First-principles data

beta-Si3N4 in P6_3/m, no. 176, point defect C_i, N↑ − N↓ equivalent to 1 μB at q = +3 and 0 μB at q = +2, higher-lying local minimum at q = +2
functional: r2SCAN
mass-weighted structural difference ΔQ = (Σ m_i ΔR_i²)^½ between charge states +3 and +2: 1.56 amu^½ Å
largest atom displacement on changing charge state, +3/+2: 0.22 Å

InGaZnO4 in P2/m, no. 10, V_O–Hf_In pair, cation-ordered cell, In site with 6 O neighbours (mean In–O 2.19 Å), O site with 1 Ga + 3 In neighbours (mean 2.15 Å), total moment 0 μB at q = +3 and 1 μB at q = +2
functional: HISS
remark: one charge is never the lowest (negative U); the pair isn't bound at some charges
mass-weighted structural difference ΔQ = (Σ m_i ΔR_i²)^½ between charge states +3 and +2: 4.22 amu^½ Å
largest atom displacement on changing charge state, +3/+2: 0.22 Å

wurtzite GaN in P6_3mc, no. 186, point defect Au_i, N↑ − N↓ equivalent to 0 μB at q = +1 and 1 μB at q = 0, higher-lying local minimum at q = +1
functional: DD-r²SCAN
mass-weighted structural difference ΔQ = (Σ m_i ΔR_i²)^½ between charge states +1 and 0: 5.50 amu^½ Å
largest atom displacement on changing charge state, +1/0: 0.60 Å

baddeleyite-type HfO2, point defect B_i, M_tot = 1 μ_B at q = 0, M_tot = 0 μ_B at q = -1
functional: HISS
remark: one charge is never the lowest (negative U)
mass-weighted structural difference ΔQ = (Σ m_i ΔR_i²)^½ between charge states 0 and -1: 6.11 amu^½ Å
largest atom displacement on changing charge state, 0/-1: 0.72 Å

Si-I, point defect Ti_Si, M_tot = 0 μ_B at q = 0, M_tot = 1 μ_B at q = -1
functional: r2SCAN
remark: one charge would lose its carrier to a band
mass-weighted structural difference ΔQ = (Σ m_i ΔR_i²)^½ between charge states 0 and -1: 0.54 amu^½ Å
largest atom displacement on changing charge state, 0/-1: 0.02 Å

4H-SiC in P63mc, Cu on Si's site, on the hexagonal site of Si, net spin 1 μB at charge -2 and 0 μB at charge -3
functional: HISS
mass-weighted structural difference ΔQ = (Σ m_i ΔR_i²)^½ between charge states -2 and -3: 0.52 amu^½ Å
largest atom displacement on changing charge state, -2/-3: 0.06 Å

C in Fd-3m, Cu on C's site, net spin 2 μB at charge +1 and 3 μB at charge 0
functional: r2SCAN
remark: the spin is unsure
mass-weighted structural difference ΔQ = (Σ m_i ΔR_i²)^½ between charge states +1 and 0: 0.73 amu^½ Å
largest atom displacement on changing charge state, +1/0: 0.07 Å

α-quartz SiO2, point defect Fe_i, M_tot = 4 μ_B at q = +2, M_tot = 3 μ_B at q = +1
functional: HSE06
mass-weighted structural difference ΔQ = (Σ m_i ΔR_i²)^½ between charge states +2 and +1: 7.04 amu^½ Å
largest atom displacement on changing charge state, +2/+1: 0.76 Å

monoclinic ZrO2 in P21/c, Re on Zr's site, net spin 1 μB at charge +2 and 2 μB at charge +1
functional: DD-r²SCAN
mass-weighted structural difference ΔQ = (Σ m_i ΔR_i²)^½ between charge states +2 and +1: 1.90 amu^½ Å
largest atom displacement on changing charge state, +2/+1: 0.10 Å